Computed values

monoclinic CrRh2 (C2/m, No. 12) was studied in PBEsol, where its mean atomic volume equals 12.9 Å^3/atom.

Cr3Si-type Ta3Pt was studied in HSE06 (remark: doubtful: the average over energy may be far from the value at the Fermi level itself, and can even change the other way), where its N(E) within ~0.4 eV of EF equals 0.799 states/eV per atom.

monoclinic Pb3ZnSn2S6 (C2/m, No. 12) was studied in PBEsol, where its mean bond length between the Zn site and its 6 nearest neighbours equals 2.641 Å.

orthorhombic LuScTe2BrCl (Pmm2, No. 25) ((001) biaxial strain, ε = -3%) was studied in HSE06+D3, where its mean atomic volume equals 30.5 Å^3/atom.

Within vdW-DF2, orthorhombic Zr2Si3 (Fdd2, No. 43) is found to have a calculated electronic band gap of 0.00 eV.

In the lab, Si (cubic, Fd-3m) shows a band gap of 1.11 eV. Si (C2/m) was studied in B3LYP, where its calculated electronic band gap equals 1.43 eV.

cubic NaBaAs (F-43m, No. 216) was studied in PET-OMat-S (machine-learned potential) (remark: without LO-TO splitting), where its ω_max(Γ) equals 130 cm-1.

Within SevenNet-l3i5 (machine-learned potential), HfCoZn (Cmcm) (+1.5% uniaxial strain along [100], other dimensions held) (remark: without LO-TO splitting) is found to have an ω_max(Γ) of 241 cm-1.